When orthorhombic FeCoPtNi in Pmmm, no. 47 (-0.8% isotropic strain within the (010) plane) is calculated with PBEsol, the lattice constant a is 3.555 Å, the lattice constant b is 3.642 Å, the lattice constant c is 3.655 Å, the density is 12.93 g/cm³, the mean distance to the nearest neighbour is 2.545 Å and the shortest distance from Co to its first shell of neighbours is 2.545 Å.
When orthorhombic LaHf2Zr in Pmm2, no. 25 is calculated with PBE, the formation energy is 0.2 eV per atom.